Simulation summary

Crystal, Method, Formation energy from the elements [eV atom⁻¹], expt.
γ-Ni₃₁Si₁₂, RPBE, -0.46, formation enthalpy -1850 kJ/mol